Simulation summary

formula; system; functional; remark; result
dissociation of adsorbed SiHCl2 into adsorbed SiCl2 and H on Si/Ti-terminated C54 TiSi2(131) (a < b < c setting); -; r2SCAN+rVV10//rev-vdW-DF2; not checked against measurements; reaction energy (each species adsorbed separately) -0.48 eV
WF6 adsorbed on amorphous SiO2 with 4.1 OH per nm²; coverage 0.69 per nm², intact; RPA+rSE@PBEsol//r2SCAN+rVV10; "not checked against measurements; one small patch, and a learned potential made the glass; the surface is metastable, as it has a lower form; at best metastable, as a reacted form is lower in r2SCAN+rVV10"; adsorption energy (negative if bound) -0.54 eV
3-atom molybdenum cluster adsorbed on the (2×1)-reconstructed Si(100) surface passivated by one OH and one H per dimer, with all OH aligned on one side of the row; lowest-energy structure found, surface reactions included; DFT (PBEsol); "the same calculation in r2SCAN+rVV10 missed its lab check; an atom lies within the surface; it reacts with the surface, and a lower structure may well be missing"; "energy per atom relative to the bulk metal 1.86 eV; binding energy per atom against free atoms (positive if bound) 5.26 eV"
a-Si3N4 with an areal density of 4.3 per nm² for NH2 and 4.3 per nm² for NH; "reaction N-H* + Ru(EtCp)2 → N-Ru(EtCp)* + EtCpH (Ru(EtCp)2 = bis(ethylcyclopentadienyl)ruthenium) at a full inhibitor layer of methanesulfonic acid (bound by MeSO3H + NH2* → CH3SO3* + NH3; 3.4 per nm²), A = 1.16 nm², P = 10 Pa"; transition-state theory on r2SCAN+rVV10; "not checked against measurements; a higher saddle may lie on the way; its edge-sharing tetrahedra may be unusually reactive; one patch of a glass that a learned potential made; the slab has a lower form; with estimated vibrations"; "Arrhenius activation energy of the reaction from the adsorbed state (250 °C) 4.24 eV; log10 of the prefactor of the reaction from the adsorbed state in s⁻¹ (250 °C) 12.9; log10 of the rate constant of the reaction from the adsorbed state in s⁻¹ (250 °C) -27.9; log10 of the reverse rate constant in s⁻¹ (250 °C) 6.5; log10 of the reaction probability per collision (250 °C) -39.8"
C11b WSi2(110) / about 10 Å of melt-quenched TaN / C11b WSi2(110) junction; mean value from 3 small supercells, layers from the bottom up, close-packed rows in parallel; r2SCAN + Landauer transport; "this method missed its lab check on sharp joins of pure metals; a learned potential made the glass; sensitive to the cell, as the crystal has few channels"; specific resistance 20.2 fΩ m²
a-HfO2 with F coverage of 6.7 nm⁻²; "surface Hf atom (bonded to 5 O and F, and to Cl of the adsorbate; 3.2 Å below the adsorbate-free surface's top heavy atom) beside reacted MoO2Cl2 (split into ClMoO2 (on Hf and O) and Cl (on Hf)), coverage = 0.84/nm2"; r2SCAN on r2SCAN+rVV10 geometries; "one small patch, and a learned potential made the glass; the surface is metastable, as it has a lower form; other products may be lower"; "Bader charge of Hf (ground state) 2.64 e; Bader charge of Hf (with the core hole, counting its charge) 2.77 e"
gaseous MoF2Cl2; name: dichlorodifluoromolybdenum; ωB97X-D3(BJ); -; "Hirshfeld charge on the Mo atom 0.81 e; Hirshfeld charge on each F atom -0.23 e; Hirshfeld charge on each Cl atom -0.17 e; Hirshfeld spin population on the Mo atom 1.56; Hirshfeld spin population on each F atom 0.09; Hirshfeld spin population on each Cl atom 0.13"
freestanding (10-10)-oriented film of wurtzite ZnO (P63mc, 6 cation layers thick); 2×1 slab, coverage of 2 NH3 per 34 Å² on each face; one-shot HSE06 on r2SCAN+rVV10 orbitals and geometries; "this method missed its lab check; sensitive to the arrangement of H; the k-mesh can miss a band edge"; ionisation energy (from the bulk band edge, mean of both faces) 5.59 eV
the gas-phase reaction Hf(CH3)2Cp2 + SiH(OSiH3)3 → Hf(Si(OSiH3)3)(CH3)2Cp + CpH; "second reactant: a molecular model of a hydride; surface modeled: silica"; ωB97X-D3(BJ); -; "Hf-C distance (reacting bond in the first reactant) 2.50 Å; Hf-C Mayer bond order (reacting bond in the first reactant) 1.67; Hirshfeld charge on the Hf in the first reactant 0.53 e; H-Si distance (reacting bond in the second reactant) 1.47 Å; H-Si Mayer bond order (reacting bond in the second reactant) 0.97"
Zr(NMe2)4 adsorbed on hydroxylated anatase TiO2(001), with 4.7 terminal OH per nm²; coverage 0.78 per nm², intact; r2SCAN+rVV10; "not checked against measurements; the real surface's reconstruction is left out; at best metastable, as a reacted form is lower in r2SCAN+rVV10"; adsorption energy (negative if bound) -2.14 eV
SiICH2CHCH2 on the Si-terminated (111) surface of CoSi2; -; RPBE//rev-vdW-DF2; the same calculation in rev-vdW-DF2 missed its lab check; formation energy (against CH4(g), SiH4(g), HI(g) and H2(g)) 2.49 eV
amorphous InGaZnO4 (cooled at 3 K/ps); O atom (neighbours Ga at 1.80 Å (which has 4 O), Zn at 1.94 Å (4 O), Zn at 1.95 Å (4 O)), defect-free, quenched sample 1, 1 eV broadening, energy scale calibrated to ZnO's measured peak; r2SCAN with a full core hole; "such values missed their lab check; a learned potential made the glass"; "onset of the O K-edge absorption (where the cross-section reaches 0.25 Mb) 532.25 eV; centroid of the O K-edge absorption (over 528 to 548 eV) 538.68 eV; peak energy of the O K-edge absorption (1st of 3 peaks) 534.2 eV; peak energy of the O K-edge absorption (2nd of 3 peaks) 536.5 eV; peak energy of the O K-edge absorption (3rd of 3 peaks) 545.0 eV"